Q: What does r2SCAN give for the dilute limit of N doping in cubic TiC?
A: The solution energy of N on the C site is -3.29 eV, the E_sol(N_C) at the solubility limit is -0.14 eV and the volume change per N atom substituting for C is -1.4 Å³.

Q: What does r2SCAN give for the dilute limit of N doping in Hf3Al3C5 [P6_3/mmc]?
A: The solution energy of N on the C site is -2.35 eV, the E_sol(N_C) at the solubility limit is 0.87 eV and the volume change per N atom substituting for C is -1.8 Å³.

Q: What does r2SCAN give for a dilute N solute in HfTa2C2 [Immm]?
A: The solution energy of N on the C site is -2.75 eV, the E_sol(N_C) at the solubility limit is 1.03 eV and the volume change per N atom substituting for C is -1.9 Å³.

Q: What does r2SCAN give for the dilute limit of N doping in TaNb2C3 [C2/m]?
A: The solution energy of N on the C site is -1.09 eV, the E_sol(N_C) at the solubility limit is 0.29 eV and the volume change per N atom substituting for C is -0.7 Å³.

Task: estimate the r2SCAN result for the dilute limit of N doping in Ti2V2C3 [C2/m].
Answer: solution energy of N on the C site -3.08 eV, E_sol(N_C) at the solubility limit 0.20 eV and volume change per N atom substituting for C -1.5 Å³

Task: estimate the r2SCAN result for the dilute limit of N doping in rock-salt TaC [Fm-3m].
Answer: solution energy of N on the C site -1.34 eV, E_sol(N_C) at the solubility limit 0.36 eV and volume change per N atom substituting for C -0.6 Å³

Task: estimate the PBEsol result for the dilute limit of N doping in TiV2C2 [Immm].
Answer: solution energy of N on the C site -3.18 eV, E_sol(N_C) at the solubility limit 0.32 eV and volume change per N atom substituting for C -1.7 Å³